Calculated properties

Formula	System	Functional	Remark	Result
free-standing (001) slab of polar orthorhombic (Pca21) Hf0.5Zr0.5O2 with 6 cation layers	polar axis along c, alternating Hf/Zr layers, substitution of 2 Cl for one O, 1 per face per 26 Å² cell, face polarity labels taken from the as-cut slab	r2SCAN+rVV10	not checked against measurements; the film left that phase as it relaxed, and what it became depends on the search	percentage change from bulk in the separation of cation layers 1 and 2 (labelled from the positively polarised face) -5.4 %; percentage change from bulk in the separation of cation layers 5 and 6 (labelled from the positively polarised face) -6.5 %
8-cation-layer free-standing (100) slab of NaCl-type AlN (Fm-3m)	2 adsorbed H2O per face in a 2×2 cell (32 Å²)	r2SCAN+rVV10	not checked against measurements; it may have no barrier to the lower form; only metastable	bulk-referenced out-of-plane strain between cation planes 1 and 2 (labeled from the surface, two-face average) 18.9 %; bulk-referenced out-of-plane strain between cation planes 2 and 3 (labeled from the surface, two-face average) 0.3 %; bulk-referenced out-of-plane strain between cation planes 3 and 4 (labeled from the surface, two-face average) -0.1 %; bulk-referenced out-of-plane strain between cation planes 4 and 5 (labeled from the surface, two-face average) 0.0 %
a free-standing (-111) film of 3 cation layers cut from monoclinic (P21/c) HfO2	with 4 H2O taken up on each face per 44 Å² cell	r2SCAN+rVV10	not checked against measurements	bulk-referenced out-of-plane strain between cation planes 1 and 2 (labeled from the surface, two-face average) -0.2 %
a free-standing (011) film of 8 cation layers cut from polar orthorhombic (Pca21) ZrO2	polar axis c, with 3 H2O taken up on each face and 1 × (H⁺ taken off on the positive face and H⁺ added on the negative face) per 38 Å² cell	r2SCAN+rVV10	not checked against measurements	percentage change from bulk in the separation of cation layers 1 and 2 (labelled from the positively polarised face) -8.3 %; percentage change from bulk in the separation of cation layers 2 and 3 (labelled from the positively polarised face) 1.9 %; percentage change from bulk in the separation of cation layers 3 and 4 (labelled from the positively polarised face) -1.6 %; percentage change from bulk in the separation of cation layers 4 and 5 (labelled from the positively polarised face) 0.6 %; percentage change from bulk in the separation of cation layers 5 and 6 (labelled from the positively polarised face) -0.6 %
isolated GeO2(100) slab of 6 cation planes built from the α-PbO2-like Pbcn phase	Miller indices referred to a 4.3 × 5.3 × 4.8 Å cell, 1 HF adsorbed per 25 Å² surface cell on each side	r2SCAN+rVV10	not checked against measurements	bulk-referenced out-of-plane strain between cation planes 1 and 2 (labeled from the surface, two-face average) -0.5 %; bulk-referenced out-of-plane strain between cation planes 2 and 3 (labeled from the surface, two-face average) -0.2 %; bulk-referenced out-of-plane strain between cation planes 3 and 4 (labeled from the surface, two-face average) 0.1 %
wurtzite ZnO (0001) slab model (space group P63mc, 6 cation layers, no substrate)	2×2 slab, Cl⁻ on the positive side and H⁺ on the negative side, each at a coverage of 1 per 36 Å²	r2SCAN+rVV10	not checked against measurements	percentage change from bulk in the separation of cation layers 1 and 2 (labelled from the positively polarised face) -3.7 %; percentage change from bulk in the separation of cation layers 2 and 3 (labelled from the positively polarised face) -2.3 %; percentage change from bulk in the separation of cation layers 3 and 4 (labelled from the positively polarised face) -2.2 %; percentage change from bulk in the separation of cation layers 4 and 5 (labelled from the positively polarised face) -2.1 %; percentage change from bulk in the separation of cation layers 5 and 6 (labelled from the positively polarised face) -1.9 %